First-principles data

Compound & Space group & Case & Method & ΔE$_f$ [eV] \\
\hline
MgPt$_3$Cu$_2$ & Cmmm & neutral point defect V$_\text{Mg}$, Mg-rich & r²SCAN & 3.2 \\
Cd$_3$Zn$_7$Al$_4$Se$_{15}$ & P1 & neutral point defect V$_\text{Cd}$, Cd-rich & r2SCANh & 0.2 \\
Ca$_2$PaN$_3$ & C2/c & neutral point defect V$_\text{N}$, N-rich & r²SCAN & 4.3 \\
Y$_2$Hf$_2$N$_3$ & C2/m & neutral point defect V$_\text{N}$, N-rich & r²SCAN & 4.6 \\
Na4Ag2MnCl8 & Pmmm & neutral Ag vacancy, Ag-rich & r2SCAN+rVV10 & 0.5 \\
La2NdCuAl2O9 & C2/c & neutral O vacancy, O-rich & r²SCAN & 1.6 \\
Cr$_3$C$_6$Te$_4$ & P-3m1 & neutral point defect V$_\text{C}$, C-rich & r²SCAN & 7.6 \\
MgNb$_4$C$_2$ & P6$_3$/mmc & neutral point defect V$_\text{C}$, C-rich & r²SCAN & 3.2 \\
NiMoN$_2$ & P6$_3$/mmc & neutral point defect V$_\text{N}$, N-rich & r²SCAN & 1.8 \\
Ta3Ni4Pt2 & Immm & neutral Ni vacancy, Ni-rich & r²SCAN & 1.8 \\
LuAl(BO$_3$)$_2$ & R-3 & neutral point defect V$_\text{O}$, O-rich & r²SCAN & 7.0 \\
Ca$_3$VO$_4$ & I4/mmm & neutral point defect Vac$_\text{V}$, V-rich & r2SCAN+U & 0.7 \\
Li2Al2VO5 & P-1 & neutral V vacancy, V-rich & r2SCAN+U & 0.1 \\
Fr$_2$Pd$_3$Se$_4$ & Fmmm & neutral point defect V$_\text{Se}$, Se-rich & r²SCAN & 2.4 \\
Sc$_4$Ag$_3$Ga & P4/mmm & neutral point defect V$_\text{Ga}$, Ga-rich & r²SCAN & 2.4 \\
MgSc$_4$ZrN$_6$ & C2/m & neutral point defect V$_\text{N}$, N-rich & r²SCAN & 3.4 \\
K$_2$CaAu$_3$As$_3$ & P6$_3$/mmc & neutral point defect V$_\text{Ca}$, Ca-rich & r²SCAN & 4.5 \\
Na$_3$Ba$_2$Th$_3$F$_{18}$ & Im-3m & neutral point defect V$_\text{Th}$, Th-rich & r²SCAN & 3.0 \\
W$_4$AlC$_3$ & P6$_3$/mmc & neutral point defect V$_\text{Al}$, Al-rich & r²SCAN & 1.4 \\
CoNi$_7$Si$_8$ & P-1 & neutral point defect V$_\text{Ni}$, Ni-rich & r²SCAN & 2.1 \\
CaSm$_2$Gd$_5$N$_8$ & I4/mmm & neutral point defect V$_\text{N}$, N-rich & r²SCAN & 0.3 \\
CaRh$_3$Zn$_2$ & P6/mmm & neutral point defect V$_\text{Ca}$, Ca-rich & PBEsol & 4.5 \\
Li$_2$MgSe$_2$ & P4$_2$/nmc & neutral point defect V$_\text{Mg}$, Mg-rich & r2SCAN+rVV10 & 5.5 \\
CaHfN$_2$ & P6$_3$/mmc & neutral point defect V$_\text{N}$, N-rich & r²SCAN & 3.5 \\
Li3InV2O8 & P1 & neutral O vacancy, O-rich & r²SCAN & 3.4 \\
NiSn(BO$_3$)$_2$ & R-3 & neutral point defect V$_\text{O}$, O-rich & r²SCAN & 5.5 \\
alpha-SnO & P4/nmm & neutral point defect V$_\text{O}$, O-rich & r2SCAN+rVV10 & 4.3 \\
NaLi2VO4 & I-42m & neutral O vacancy, O-rich & r2SCAN+U & 5.5 \\
MgCrN$_2$ & R-3m & neutral point defect V$_\text{N}$, N-rich & r²SCAN & 0.7 \\
Cu$_2$W$_4$O$_{11}$Te$_2$ & I4/mmm & neutral point defect V$_\text{O}$, O-rich & r²SCAN & 4.3 \\
Pt$_3$Cd$_7$ & Imm2 & neutral point defect V$_\text{Pt}$, Pt-rich & r²SCAN & 0.0 \\
Cr$_2$AlC MAX phase & P6$_3$/mmc & neutral point defect V$_\text{Al}$, Al-rich & PBEsol & 2.2 \\